DFT results

* AlN, pair made of Be at the Al position and an interstitial H atom, charge 0, C3v symmetry, atom: the defect's Be, with 3 N, 1 H and 3 Al as neighbours: r²SCAN on-site force constant along the stiffest axis (all other atoms fixed) 13.5 eV/Å², middle eigenvalue of the on-site force-constant matrix with all other atoms held fixed 13.5 eV/Å², self-force constant along the softest principal axis with the rest of the lattice frozen 8.84 eV/Å²
* K/Nb co-doped perovskite BaTiO3 (4 K_Ba + 4 Nb_Ti per 8 f.u.), one SQS supercell, zero stress, Cc symmetry, apc ≤ bpc ≤ cpc: r2SCAN+rVV10 (remark: this method missed its lab check; the cell is polar, so this may be a frozen ferroelectric's response) polar soft-mode frequency ωSM along a 97 1/cm, wavenumber of the soft transverse optical phonon polarised along b 58 1/cm, soft-mode frequency along the c axis 58 1/cm, fraction of the a-axis ionic permittivity due to the soft mode 0.19, soft-mode dielectric strength normalised to the sum over all polar phonons (E ∥ b) 0.45, fraction of the c-axis ionic permittivity due to the soft mode 0.45
* hydroxylated monoclinic HfO2(-111) with terminal and bridging OH densities of 2.3 and 2.3 nm⁻² respectively, band of the C-H stretch of CH bonded to two C and Ru (4 modes per cell) at the reacting site after the step O-H* + Ru(EtCp)(dmpd) → O-Ru(EtCp)* + Hdmpd (dmpd = 2,4-dimethylpentadienyl), 1.3 nm² supercell: r2SCAN+rVV10 (remark: such values missed their lab check in r2SCAN+rVV10; the product may have lower forms) intensity-weighted ⟨ν̃_harm⟩ 3205 1/cm, Morse-corrected vibrational frequency 3078 1/cm, harmonic frequency with H replaced by D 2375 1/cm
* N on O's site near the interface of amorphous HfO2 on amorphous In3GaZn2O8, 6.4 Å into the amorphous In3GaZn2O8 from interface 1, at a site bonded to 1 Ga + 2 In + 1 Zn: HSE (remark: one site in one model) total spin magnetic moment (q = +1) 0.00 Bohr magnetons, shortest interatomic distance from the N atom to a bonded neighbour, O, charge state +1 1.507 Å, partial charge of the nitrogen atom from intrinsic atomic orbitals, charge state +1 -0.70 e
* 4H-SiC (space group P63mc), B on C's site next to Be on Si's site, 4H polytype, charge -2, spin 1/2, on the hexagonal site of Si and the quasi-cubic site of C, about Cs symmetry, nucleus: C with 4 Si at 1.87 to 1.91 Å, 3.07 Å from the atom with the most spin, mean of 2 alike: PBEsol on HSE06 geometries ¹³C isotropic hyperfine parameter a_iso 13.4 MHz, dipolar ¹³C hyperfine coupling constant T (A∥ = a_iso + 2T) 4.22 MHz, net spin within the atom's Voronoi cell 0.040 electrons
* HfZrO4 (space group Pc, No. 7), Mg at the Hf position, C1-symmetric defect in the -1 charge state, polar orthorhombic host with alternating hafnium and zirconium (001) planes: RPBE at r2SCAN's lattice average Mg–O bond length over 5 bonds to the defect Mg 2.133 Å
* chlorinated rutile TiO2(110), with 2.6 terminal Cl and 2.6 bridging Cl per nm², surface Ti atom (bonded to 5 O and Cl; 2.7 Å below the adsorbate-free surface's top heavy atom) beside reacted F2 (split into 2 × F (on Ti)), adsorbed at an areal density of 0.87/nm²: r2SCAN ΔSCF on r2SCAN+rVV10 geometries (remark: its lab check passed, but had no case like this; the substrate's Ti line converged slowly; other products may be lower; less sure, as electrons probably drifted into a level that the hole pulls down; less sure for a transition metal in a compound) ΔEB(Ti 2p3/2) relative to the substrate line -0.20 eV, Ti 2p3/2 final-state shift vs. the substrate line 0.12 eV
* gaseous W(PH2)Cl4: ωB97M-V//ωB97X-D3(BJ) 2S+1 (ground state) 2
* TaSi2 (space group P6222), interstitial In: PBEsol on r2SCAN geometries (remark: not checked against measurements; it pushes an atom of Si off its site) dissolution energy of In, referenced to bulk In 5.77 eV
* α-cristobalite SiO2(101) at a hydroxyl coverage of 4.9 nm⁻² (one OH per silanol Si), reaction Ta-O-H* + SiH3(NiPr2) → Ta-O-SiH3* + HNiPr2 (next cycle's ligand exchange; following O-H* + TaCl5 → O-TaCl4* + HCl and then O-TaCl4* + H2O → O-TaCl3(OH)* + HCl and then O-TaCl3(OH)* + H2O → O-TaCl2(OH)2* + HCl and then O-TaCl2(OH)2* + H2O → O-TaCl(OH)3* + HCl and then O-TaCl(OH)3* + H2O → O-Ta(OH)4* + HCl; the grafted Ta is bonded to one O and one OH of the surface), 1.63 nm² surface cell: HSE06-D3(BJ)//r2SCAN+rVV10 with a ωB97M-V cluster correction (remark: not checked against measurements) pre-reaction adsorption energy (negative = energetically favorable) -0.92 eV, energy of the separated products relative to the separated reactants -0.92 eV, reaction energy from isolated reactants to adsorbed products (before desorption) -1.48 eV, E_des of the gas-phase product 0.55 eV
* GaN, pair made of As at the N position and a vacancy on the N sublattice, total spin moment of 0 μB in the +3 charge state and 1 μB in the +2 charge state, with a metastable structure in the +2 charge state: HISS + one-dimensional multiphonon theory with HSE06 coupling (remark: one charge is never the lowest (negative U); the repulsion is overstated; such values missed their lab check badly, and real capture can be far faster) hole trapping cross-section at room temperature, direct multiphonon mechanism, trap charge +2 before capture 2.7e-19 cm²
* C2H5(a) → CH3CH(a) + H(a) on the Ir(100) facet: optB88-vdW//rev-vdW-DF2 (remark: not checked against measurements) reaction energy relative to isolated adsorbed species, without coadsorbate interactions -0.41 eV
* pristine α-Al2O3(0001), Br atom (bonded to Ti) of intact adsorbed TiBr4, adsorbed at an areal density of 0.73/nm²: r2SCAN+rVV10 (remark: partly dissociated, with a bond stretched by over 18%) Br-Ti bond distance 2.46 Å, Δz above the uppermost heavy atom of the adsorbate-free surface 2.7 Å
* a-GaZnO (Ga:Zn = 2:1), H atom (of a hydroxyl; nearest O at 0.971 and 2.10 Å; its O has Ga at 1.93 Å (which has 5 O), Zn at 2.18 Å (5 O), Zn at 2.24 Å (5 O)) at interstitial H (charge +1; as a hydroxyl; nearest metals Ga at 2.3 Å, Zn at 2.6 Å, Zn at 2.6 Å, Ga at 3.0 Å and Zn at 3.3 Å): HSE06 on r2SCAN geometries (remark: such values missed their lab check, which had only other elements; a learned potential made the glass) nuclear quadrupole coupling constant C_Q of ²H 0.286 MHz, asymmetry parameter of the nuclear quadrupole interaction 0.04
* amorphous InGaZnO_x (In/Ga/Zn molar ratio 5/1/3), O atom (bonded to 2 In and 1 Zn; 3.19 Å from the defect) at an O vacancy holding one H (charge +1; as H on metal; the missing O was bonded to 2 In and 2 Zn; nearest metals Zn at 1.8 Å, In at 2.2 Å, In at 2.2 Å, Zn at 2.9 Å and Zn at 3.5 Å): LAK on r2SCAN geometries (remark: such values missed their lab check; a learned potential made the glass) nuclear quadrupole coupling constant C_Q of ¹⁷O 4.83 MHz
* amorphous InGaZnO_x (In/Ga/Zn molar ratio 1/4/1), Ga atom (neighbours O at 1.82, 1.87 and 1.94 Å; H at 1.57 Å; nearest metal Ga at 3.14 Å; 1.57 Å from the defect) at an O vacancy holding two H (charge +2; as one H on metal and a hydroxyl; the missing O was bonded to 2 Ga and 1 Zn; nearest metals Ga at 1.9 Å, Ga at 2.2 Å, Zn at 2.6 Å, Ga at 3.0 Å and Ga at 3.6 Å): LAK ΔSCF on r2SCAN geometries (remark: not checked against measurements; a learned potential made the glass; without the cell's charged background, about 0.2 eV higher per unit of positive charge) Ga 2p core-level binding energy shift relative to the Ga average in the defect-free film 0.45 eV